We ran vdW-DF3-opt2 on K3Sn2HO3 (P-3m1, no. 164) and found that its theoretical density is 3.17 g/cc and its energy relative to the most stable decomposition products is 139 meV/atom.
When CrNiSi2 (P21, no. 4) is calculated with PBE, the theoretical density is 5.88 g/cc, the energy relative to the most stable decomposition products is 55 meV/atom, the cohesive energy (E_coh) is 4.88 eV per atom and the electronic density of states at the Fermi level N(E_F) is 0.41 per eV per atom.
When NS2O2 (Cm) is calculated with r²SCAN+D4, the theoretical density is 2.23 g/cc and the energy relative to the most stable decomposition products is 296 meV/atom.
We ran r2SCAN on FeNiP (Pnma, no. 62) and found that its theoretical density is 7.41 g/cc, its energy relative to the most stable decomposition products is 95 meV/atom, its cohesive energy (E_coh) is 4.57 eV per atom and its electronic density of states at the Fermi level N(E_F) is 0.36 per eV per atom.
We ran r2SCAN on TlPrTe2 (R-3m, no. 166) and found that its theoretical density is 6.68 g/cc and its energy relative to the most stable decomposition products is -45 meV/atom. In the lab, TlPrTe2 (R-3m) shows a density of 6.76 g/cm³ (α-NaFeO2 type, X-ray density).
We ran r2SCAN on La2MnO4 (Cmce, no. 64) and found that its theoretical density is 6.46 g/cc, its energy relative to the most stable decomposition products is 83 meV/atom and its cohesive energy (E_coh) is 6.31 eV per atom.
We ran r2SCAN on Pb2Y2O7 (Fd-3m) and found that its theoretical density is 7.71 g/cc, its energy relative to the most stable decomposition products is -35 meV/atom and its cohesive energy (E_coh) is 5.39 eV per atom.
We ran r²SCAN+U+rVV10 on MgFe2TeCl4 (C2) and found that its theoretical density is 3.75 g/cc.
When CaFePH (P4/nmm, no. 129) is calculated with r2SCAN, the theoretical density is 3.61 g/cc, the energy relative to the most stable decomposition products is -26 meV/atom, the cohesive energy (E_coh) is 3.91 eV per atom and the electronic density of states at the Fermi level N(E_F) is 0.05 per eV per atom.
When Lu2Cu(SO4)2(TeO3)2 (P-1) is calculated with r2SCAN, the theoretical density is 5.38 g/cc, the energy relative to the most stable decomposition products is -7 meV/atom and the cohesive energy (E_coh) is 4.95 eV per atom.
We ran r2SCAN on NiIrZnAl (R-3m) and found that its theoretical density is 11.21 g/cc, its cohesive energy (E_coh) is 4.79 eV per atom and its electronic density of states at the Fermi level N(E_F) is 0.43 per eV per atom.
We ran r²SCAN+rVV10 on LuAuTe2 (C2/m, no. 12) and found that its theoretical density is 7.60 g/cc, its energy relative to the most stable decomposition products is 157 meV/atom and its cohesive energy (E_coh) is 4.15 eV per atom.
We ran r²SCAN+rVV10 on K2HgSnSe4 (I-42m) and found that its theoretical density is 5.28 g/cc, its energy relative to the most stable decomposition products is -26 meV/atom and its cohesive energy (E_coh) is 2.99 eV per atom. Experimentally, K2HgSnSe4 (tetragonal) has a density of 5.237 g/cm³ (203 K, X-ray density).
We ran r²SCAN+rVV10 on NaFe3O5 (C2/m) and found that its theoretical density is 4.65 g/cc, its energy relative to the most stable decomposition products is 44 meV/atom and its cohesive energy (E_coh) is 5.07 eV per atom.
We ran r²SCAN+rVV10 on Co2O(SO4) (I41/amd, no. 141) and found that its theoretical density is 4.32 g/cc.
When V6WRe (Pm-3, no. 200) is calculated with r2SCAN, the theoretical density is 10.07 g/cc, the energy relative to the most stable decomposition products is 105 meV/atom, the cohesive energy (E_coh) is 5.51 eV per atom and the electronic density of states at the Fermi level N(E_F) is 1.12 per eV per atom.
When chalcopyrite LiGaSe2 is calculated with PBE, the theoretical density is 4.05 g/cc, the energy relative to the most stable decomposition products is -74 meV/atom and the cohesive energy (E_coh) is 3.29 eV per atom. Experimentally, LiGaSe2 (Pna21) has a density of 4.24 g/cm³ (single crystal, calculated from X-ray cell).
When Ba3(AsO4)2 (R-3m, no. 166) is calculated with r2SCAN, the theoretical density is 5.57 g/cc, the energy relative to the most stable decomposition products is -171 meV/atom and the cohesive energy (E_coh) is 5.18 eV per atom. Experimentally, Ba3(AsO4)2 (R-3m) has a density of 5.6 g/cm³ (trigonal).
We ran r²SCAN+rVV10 on BaTa2Se4 (Pmm2, no. 25) and found that its theoretical density is 7.83 g/cc and its cohesive energy (E_coh) is 5.56 eV per atom.
When Rb4CrS4 (P-421c, no. 114) is calculated with PBE, the theoretical density is 2.85 g/cc, the energy relative to the most stable decomposition products is -45 meV/atom and the cohesive energy (E_coh) is 3.15 eV per atom.
We ran r²SCAN+U+rVV10 on AgMnRuBr6 (P312, no. 149) and found that its theoretical density is 5.30 g/cc and its energy relative to the most stable decomposition products is 38 meV/atom.
We ran r²SCAN+rVV10 on GdCoZnGa3 (Cmcm, no. 63) and found that its theoretical density is 8.23 g/cc, its energy relative to the most stable decomposition products is 45 meV/atom, its cohesive energy (E_coh) is 3.78 eV per atom and its electronic density of states at the Fermi level N(E_F) is 0.40 per eV per atom.
When Be2MnF6 (C2, no. 5) is calculated with r²SCAN+U, the theoretical density is 2.73 g/cc and the energy relative to the most stable decomposition products is 60 meV/atom.
We ran r2SCAN on CoZnAl2 (P42/mnm, no. 136) and found that its theoretical density is 4.99 g/cc, its energy relative to the most stable decomposition products is 45 meV/atom, its cohesive energy (E_coh) is 3.63 eV per atom and its electronic density of states at the Fermi level N(E_F) is 0.15 per eV per atom.